First-principles data

Q: What does RPBE ΔSCF on r2SCAN+rVV10 geometries give for a surface Ta atom (bonded to 5 N, and to N of the adsorbate; 0.5 Å below the adsorbate-free surface's top heavy atom; one of 2 alike) beside intact adsorbed NH2 on bare cubic TaN(100), distorted (coverage 0.65 per nm²) (remark: its lab check passed, but had no case like this; the thin slab distorts; the surface is metastable, as it has a lower form; the slab is probably too thin, so it may be 0.4 eV off; its calibration, in a metal, may not carry over)?
A: The Ta 4f7/2 XPS peak position on a Fermi-referenced binding-energy scale calibrated with one measured line is 23.64 eV.